DFT results

r2SCAN+U predicts that monoclinic BeFeF5 [C2/c, #15] has a calculated bandgap energy of 4.18 eV. r2SCAN+U gives KFe4RuO8 [P-31m] a calculated bandgap energy of 0.66 eV. HSE gives KCuF4 [C2/m] a calculated bandgap energy of 4.14 eV. HSE gives orthorhombic CsAsO3 [Pbcm, #57] a calculated bandgap energy of 5.12 eV. r2SCAN+U gives NiFe2F6 [P1] a calculated bandgap energy of 2.56 eV. HSE predicts that filled skutterudite ThRu4P12 has a calculated bandgap energy of 0.38 eV. G0W0 with spin-orbit coupling predicts that orthorhombic TlAgHgTe2 [Cmc21, #36] has a calculated bandgap energy of 1.33 eV. an optimally tuned hybrid predicts that triclinic CaF2·5H2O [P1, #1] has a calculated bandgap energy of 10.72 eV. r²SCAN predicts that tetragonal CsFeCoAs2 [P4/nmm, #129] has a calculated bandgap energy of 0.00 eV. HSE gives hexagonal La3MgGaS7 [P63, #173] a calculated bandgap energy of 3.31 eV. HSE predicts that orthorhombic ZnWTeO6 [P21212, #18] has a calculated bandgap energy of 4.71 eV. r²SCAN predicts that rhombohedral LaSb5O12 [R-3m, #166] has a calculated bandgap energy of 3.91 eV. GGA-PBE predicts that monoclinic nickel metaborate (NiB2O4) [C2/c, #15] has a calculated bandgap energy of 1.35 eV. r²SCAN gives tetragonal Fe3Co2Ga [P4/mmm, #123] a calculated bandgap energy of 0.00 eV. r2SCAN+rVV10 gives orthorhombic Na2PtSe2 [Immm, #71] a calculated bandgap energy of 0.61 eV. HSE predicts that tetragonal Cs3NbF8 [I-42m, #121] has a calculated bandgap energy of 6.12 eV. HSE predicts that rhombohedral chromium borate (CrBO3) [R-3c, #167] has a calculated bandgap energy of 4.52 eV. HSE gives NaIn4Br5 [Cmcm] a calculated bandgap energy of 1.43 eV. DD-r2SCANH with spin-orbit coupling predicts that tetragonal Cs2LiBr3 [I-4m2, #119] has a calculated bandgap energy of 7.38 eV. r²SCAN gives NiBe3 [P4/mmm] a calculated bandgap energy of 0.00 eV. DD-r2SCANH with spin-orbit coupling predicts that cubic Cs2AgBiF6 [Fm-3m, #225] has a calculated bandgap energy of 5.58 eV. HSE predicts that SrCaLaI7 [C2/m] has a calculated bandgap energy of 3.38 eV. DD-r2SCANH with spin-orbit coupling predicts that tetragonal Y3Bi4O8Cl5 [P4mm, #99] has a calculated bandgap energy of 2.09 eV. HSE gives orthorhombic CaLaFeH5 [Imm2, #44] a calculated bandgap energy of 0.65 eV.